compound & system & functional & remark & ⁶⁷Zn quadrupolar coupling constant C_Q [MHz] & quadrupole asymmetry parameter η \\
\hline
low-density a-InGaZnO4 (ρ = 4.75 g/cm³) & Zn atom (neighbours O at 1.94, 1.98, 1.99 and 2.44 Å; H at 1.78 Å; nearest metal Ga at 2.92 Å; 1.78 Å from the defect) at an O vacancy holding two H (charge 0; as two H on metals; the missing O was bonded to 2 In and 1 Zn; nearest metals In at 2.1 Å, In at 2.5 Å, Zn at 2.5 Å, Zn at 2.6 Å and Zn at 3.7 Å) & r²SCAN & such values missed their lab check; a learned potential made the glass & 14.3 & 0.77 \\